{"compound": "β-Ga2O3", "space_group": "C2/m", "system": "Be on Ga's site next to In on Ga's site, charge 0, spin 1/2, on the Ga site with 4 O at a mean 1.84 Å and the Ga site with 6 O at a mean 2.00 Å, about C1 symmetry, nucleus: In with 6 O at 2.06 to 2.22 Å, part of the defect, 2.22 Å from the atom with the most spin", "method": "DD-PBE0 on HSE06 geometries", "remark": "the isotropic part lacks core polarization", "A_iso(¹¹⁵In) [MHz]": -75.1, "¹¹⁵In anisotropic HF coupling A_aniso (A∥ = A_iso + 2A_aniso) [MHz]": -3.01}